First-principles data

r2SCAN+rVV10 run on substrate-free TiO2 film (tetragonal rutile, P42/mnm) with (001) orientation and 10 layers of cations, +2% equibiaxial strain, adsorbate-free (remark: the same calculation in HSE06 missed its lab check; the k-mesh can miss a band edge) finished: IE from the bulk valence band edge (higher-E_vac face) = 5.94 eV, IE from the bulk valence band edge (lower-E_vac face) = 5.90 eV
r2SCAN+rVV10 run on a free-standing (11-20) film of 3 cation layers cut from α (corundum, R-3c) Al2O3, indexed on a 4.8 × 4.8 × 13.0 Å cell, bare (remark: the same calculation in HSE06 missed its lab check; it may have no barrier to the lower form; only metastable; the k-mesh can miss a band edge) finished: ionisation energy I from bulk Ev (mean of top and bottom faces) = 8.93 eV
one-shot HSE06 on r2SCAN+rVV10 orbitals and geometries run on a free-standing (010) film of 5 cation layers cut from polar orthorhombic (Pca21) ZrO2, polar axis c, bare (remark: this method missed its lab check; it may have no barrier to the lower form; only metastable; the k-mesh can miss a band edge) finished: IE from the bulk valence band edge (higher-E_vac face) = 8.43 eV, IE from the bulk valence band edge (lower-E_vac face) = 8.38 eV
one-shot HSE06 on r2SCAN+rVV10 orbitals and geometries run on free-standing (110) film of 3 cation layers cut from zinc blende (F-43m) AlN, pristine surface, indexed using lattice parameters 4.4, 4.4 and 4.4 Å (remark: this method missed its lab check; the k-mesh can miss a band edge) finished: ionisation energy I from bulk Ev (mean of top and bottom faces) = 6.86 eV
r2SCAN+rVV10 run on slab model of the orthorhombic Pca21 Hf0.5Zr0.5O2 (100) surface (free-standing, 8 cation layers), polar c axis, alternating Hf and Zr planes, relaxed in-plane lattice parameters, as-cut areas used, clean surfaces labeled by the as-cut polarization (remark: not checked against measurements; the film left that phase as it relaxed, and what it became depends on the search; the k-mesh can miss a band edge) finished: surface ionization energy at the positive end of the polarization = 8.33 eV, IP on the negative side of the polarization = 8.33 eV, EA (positive polar face) = 3.88 eV, electron affinity of the negative polar surface = 3.88 eV, calculated band-gap energy (counting any surface states) = 4.45 eV
r2SCAN+rVV10 run on unsupported 6-cation-layer HfO2 (010) slab cleaved from the monoclinic P21/c phase, +1.5% equibiaxial strain, adsorbate-free (remark: not checked against measurements; the k-mesh can miss a band edge) finished: E_vac − E_VBM averaged over both surfaces = 8.19 eV, χ (mean of both faces) = 3.89 eV, calculated band-gap energy (counting any surface states) = 4.30 eV
r2SCAN+rVV10 run on substrate-free GeO2 film (tetragonal rutile, P42/mnm) with (110) orientation and 3 layers of cations, before adsorption (remark: the same calculation in HSE06 missed its lab check; the k-mesh can miss a band edge) finished: ionisation energy I from bulk Ev (mean of top and bottom faces) = 8.49 eV
r2SCAN+rVV10 run on a free-standing (0001) film of 6 cation layers cut from α (corundum, R-3c) Ga2O3, indexed on a 5.0 × 5.0 × 13.4 Å cell, with 1 HF taken up on each face per 22 Å² cell (remark: the same calculation in HSE06 missed its lab check; sensitive to the arrangement of H; the k-mesh can miss a band edge) finished: ionisation energy I from bulk Ev (mean of top and bottom faces) = 9.77 eV